Computed values

a Si dangling bond (backed by three O) with added F near the interface of SiO2 on Si0.5Ge0.5(001) strained to Si (d<sub>int</sub> = 3.2 Å (in a-SiO<sub>2</sub>, from interface #2)) was studied in DFT-HSE06 (remark: one site in one model; the site was built around H, so may be tight; a lower structure may be missing; not checked against measurements), where its binding energy of F relative to a free F atom (positive if bound), charge state 0 before and after binding equals 6.95 eV, its F BE w.r.t. isolated atom (Fermi level at Si<sub>0.5</sub>Ge<sub>0.5</sub> VB maximum, positive = bound) equals 6.95 eV, its F removal energy referenced to the free atom at E<sub>F</sub> = (E<sub>c</sub> + E<sub>v</sub>)/2 of Si<sub>0.5</sub>Ge<sub>0.5</sub> (positive if bound) equals 6.95 eV and its energy cost of removing the bound F as a free atom with E<sub>F</sub> at the conduction band edge of Si<sub>0.5</sub>Ge<sub>0.5</sub> equals 6.95 eV.

Within DFT-r2SCAN, the oxygen vacancy with an added fluorine atom near the interface of monoclinic HfO<sub>2</sub>(001) deposited on amorphous SiO<sub>2</sub> (d = 0.2 Å from interface 1 into m-HfO<sub>2</sub>) (remark: one site in one model; the defect moves or rebonds away from this site; includes a wider rearrangement of the stack; not checked against measurements) is found to have a binding energy of F relative to a free F atom (positive if bound), charge state 0 before and after binding of 5.62 eV.

Within HISS, a Si dangling bond (backed by three Si, a centre of the Pb family) with added F near the interface of SiO<sub>2</sub> layer on Si(001) (model no. 2) (distance from interface 2 into the Si: 1.3 Å) (remark: one site in one model; the site was built around H, so may be tight; a lower structure may be missing; not checked against measurements) is found to have a binding energy of F relative to a free F atom (positive if bound), charge state 0 before and after binding of 5.49 eV, a binding energy relative to an isolated F atom with the Fermi level at the Si valence band maximum (positive = bound) of 5.49 eV, a fluorine binding energy referenced to the free atom for a Fermi level in the middle of the silicon band gap (positive when bound) of 5.49 eV and an E<sub>b</sub> vs. free F atom (E<sub>F</sub> = E<sub>C</sub> of Si, positive if bound) of 5.16 eV.